Computed values

Calculations on Co3 Ni2 Ru1 Si4 (P2/m) with PBEsol yield a near-Fermi-level density of states (DOS, window half-width ≈ 0.4 eV) of 0.670 states/eV per atom.